| formula | symmetry | system | theory | remark | result |
|---|---|---|---|---|---|
| monoclinic HfO2 | P21/c | As on Hf's site, charge 0, spin 1/2, about C1 symmetry, nucleus: Hf with 7 O at 2.03 to 2.24 Å, 3.69 Å from the atom with the most spin | r²SCAN on HSE06 geometries | this charge is never the stable one | integrated spin magnetization in the atom's Voronoi volume 0.007 electrons |
| gaseous PO2(OH) | - | name: hydroxodioxophosphorus | ωB97M-V//ωB97X-D3(BJ) | - | weight of O-centered 2p orbitals in the vertical-ionization hole orbital 97 %; RMS radius of the vertically ionized orbital 1.6 Å |
| cubic tantalum carbide | - | r2SCAN structure | DFT (PBEsol) | - | ballistic-limit conductance per cross-sectional area, current crossing the (001) plane 0.942 ×10¹⁵ S/m²; ballistic-limit conductance per cross-sectional area, current crossing the (110) plane 1.07 ×10¹⁵ S/m²; ballistic-limit conductance per cross-sectional area, current crossing the (111) plane 1.14 ×10¹⁵ S/m² |
| aqueous [Cu(NH2OH)(H2O)5]²⁺ | - | octahedral, doublet, ligand bound by 1 amine N, protonated at O on N; ligand, in any protonation state: hydroxylamine | B3LYP-D4/C-PCM with no outer waters | - | Cu-N(amino) bond length 2.009 Å; shortest bond distance between copper and an aqua ligand 2.014 Å; largest Cu–Ow bond distance 2.367 Å |
| atomic Cl on the Al-terminated θ-CuAl2(001) surface | - | 1.4 Cl atoms/nm², most stable site | r²SCAN+rVV10 on rescaled rev-vdW-DF2 geometries | the same calculation in rev-vdW-DF2 missed its lab check on pure metals | adsorption energy (Cl taken from gaseous HCl minus ½ H2, negative if exothermic) -1.60 eV |
| bulk SnO2 (P42/mnm) in which F substitutes for 2.08 mol% of the O (dopant density 1.1×10²¹ cm⁻³) | - | periodic array of neutral dopants, at the undoped r2SCAN lattice, no spin-orbit coupling | LAK on r²SCAN geometries | not checked against measurements | Fermi level relative to the conduction band minimum in the rigid-band model of the undoped host with the same number of electrons 1.250 eV; density of states at EF with the host bands unperturbed and EF shifted to give the same electron concentration 1.8e+21 per eV per cm³ |
| gaseous Te(NMe2)2 | - | name: bis(dimethylamido)tellurium | ωB97M-V//ωB97X-D3(BJ) | - | energy change on structural relaxation of the cation after vertical ionization -0.81 eV |
| t-phase (P42/nmc) Hf0.5Zr0.5O2 with Sn dopants on 6.25% of cation sites and non-charge-compensating vacancies on 3.12% of O sites | - | stress-free, one quasi-random Hf15Zr15Sn2O62 cell | r²SCAN+rVV10 | - | CN_eff(O) 3.3; average bond length of O 2.140 Å |
| gallium arsenide | F-43m | Ga vacancy at the Ga-core 90° Shockley partial, Burgers vector 1/6⟨112⟩, line along ⟨110⟩, glide plane (111), core structure: glide set, with the double-period reconstruction, one defect per 16.0 Å of line | HSE06 on r²SCAN geometries | the same calculation in r2SCAN missed its lab check in Si; includes the potential of a charged line, which depends on the cell | Eb to the dislocation (Eb > 0 attractive), EF − E_VBM = 0.45 eV 2.63 eV; Eb to the dislocation (Eb > 0 attractive), EF − E_VBM = 1.19 eV 0.59 eV |
| the aqueous cleavage of the Si-Si bond of Si(GeH3)2(OH)-SiH3 (a cluster model of SiGe) by HF2⁻ | - | 3 further explicit waters, etchant at 1 mol/L, associative path | LC-ωPBE-D3(BJ)/SMD//B3LYP-D4 | this method missed its lab check | reactant-complex free energy at 25 °C, referenced to the free reactants 20.8 kJ/mol; Gibbs free energy of the first transition state (Si-F bond formation and 2 H transfers) relative to the separated reactants at 25 °C 62.7 kJ/mol; ΔG of the first intermediate (adduct) vs. separated reactants at 25 °C 42.0 kJ/mol; G(TS2) − G(separated reactants) for the Si–Si bond-breaking step at 25 °C 96.7 kJ/mol; Gibbs free energy change at 25 °C from the separated reactants to the second intermediate, with the bond broken and a new group bonded to the central atom 87.2 kJ/mol; G(product complex) − G(separated reactants) at 25 °C -74.9 kJ/mol |
| silicon nitride | P63/m | β-Si3N4-type structure, in tension along [2-1-10], other stresses relaxed | r2SCAN meta-GGA | - | true tensile stress σ at ε = 1% 3.47 GPa; true tensile stress σ at ε = 2.5% 8.73 GPa; true tensile stress σ at ε = 5% 17.5 GPa; true tensile stress σ at ε = 7.5% 26.1 GPa; true tensile stress σ at ε = 10% 34.3 GPa; true tensile stress σ at ε = 12.5% 42.0 GPa |
| a free-standing (001) film of 6 cation layers cut from antipolar orthorhombic (Pbca) Hf0.5Zr0.5O2 | - | indexed on a 10.0 × 5.2 × 5.1 Å cell, Hf and Zr in alternate planes, at +1.5% biaxial strain, bare | r²SCAN on r²SCAN+rVV10 geometries | not checked against measurements | surface formation energy (mean of both faces, relative to the equally strained crystal) 1.82 J/m^2; total energy referenced to the zero-strain bulk monoclinic phase (space group P21/c) 569.4 meV per cation; energy of the equally strained parent crystal relative to the unstrained bulk monoclinic (P21/c) phase 58.2 meV per cation; absolute electrostatic potential energy difference between the vacuum regions on either side of the slab 0.01 eV |
| non-crystalline Al2O3 layer over a non-crystalline InGaZn4O7 underlayer | - | Zn atom (bonded to 4 O at 1.96 to 2.09 Å; 6.6 Å into the amorphous InGaZn4O7 from the interface) in a stack | PBEsol ΔSCF on HSE06 geometries | atoms' shifts narrowly missed their lab check; one small model of the interface | Zn 2p core-electron binding energy shift (ΔCEBE), with the a-InGaZn4O7 interior average set to zero -0.04 eV; initial-state Zn 2p core-level shift with respect to the average line position inside the a-InGaZn4O7 -0.05 eV; core-hole screening contribution to the Zn 2p shift with respect to the average line in the interior of the amorphous InGaZn4O7 0.01 eV |
| non-crystalline Al2O3 layer over a non-crystalline SiO2 underlayer | - | O atom (bonded to 2 Al at 1.71 to 1.76 Å with an angle of 128°; 3.6 Å from the defect's centre; 3.6 Å into the amorphous Al2O3 from the interface) at an O vacancy (charge -2; 4.4 Å into the amorphous Al2O3 from the interface) in a stack | PBEsol ΔSCF on HSE06 geometries | atoms' shifts narrowly missed their lab check; one small model of the interface; includes a wider rearrangement of the stack | O 1s binding energy shift with respect to the same atom without the defect -2.35 eV; O 1s initial-state shift referenced to the same atom without the defect -2.25 eV; final-state contribution to the O 1s core-level shift relative to the same atom without the defect -0.10 eV |
| an N dangling bond (backed by two Si) near the interface of Si3N4 on the polar faces of Al0.25Ga0.75N | - | 2.4 Å into the amorphous Si3N4 from interface 2, the N face, (000-1), of Al0.25Ga0.75N against Si3N4, total charge 0, reaction: N• + H2 → N-H + H | r²SCAN+rVV10 | one path at one site in one model; an end point may not be fully relaxed; not checked against measurements | initial-state energy, EIS, with the lone neutral dangling bond and H2 in the gas phase as the energy zero 0.23 eV; transition-state energy, ETS, with the bare neutral dangling bond and H2 in the gas phase as the energy zero 1.15 eV; ΔE of reaction, isolated reactants to isolated products 0.53 eV |
| BO(a) → B(a) + O(a) dissociation step on the Ru(10-15) facet | - | - | optB88-vdW//rev-vdW-DF2 | the same calculation in rev-vdW-DF2 missed its lab check; the barrier may be too low, as DFT didn't follow the whole path | Ea from the adsorbed reactant 1.65 eV |